Calculated properties

an As vacancy near the interface of Al2O3 on cation-terminated In0.5Ga0.5As(001), 4.8 Å into the In0.5Ga0.5As from interface 2, the lower cation-terminated (001) face of In0.5Ga0.5As against Al2O3, at a site bonded to 2 Ga + 2 In
functional: TASK
remark: one site in one model; the same calculation in HSE06 missed its lab check
trap energy ET − EV for the +1/-1 transition, with respect to the In0.5Ga0.5As valence band: 0.43 eV